Q: What does GGA-PBE give for Fe₂WZrSi₂ (Pm)?
A: The energy of formation is -0.49 eV/atom.

Q: What does rVV10 give for Mn₂AsBr (P3m1) (P = 2 GPa)?
A: The lattice constant a is 3.890 Å, the lattice constant c is 6.640 Å, the density is 5.052 g/cm³, the mean distance to the nearest neighbour is 2.476 Å, the shortest distance from Mn to its first shell of neighbours is 2.420 Å and the longest distance from Mn to its first shell of neighbours is 2.754 Å.

Q: What does GGA-PBEsol give for Zn₃CdS₃Se (R3m) (+2% biaxial strain parallel to (0001))?
A: The lowest optical phonon at the zone centre (negative if imaginary) is 62.75 cm⁻¹.

Q: What does GGA-PBEsol give for PbSi₆C₇ (R3m) (-1% biaxial strain parallel to (0001))?
A: The calculated band gap is 0.00 eV.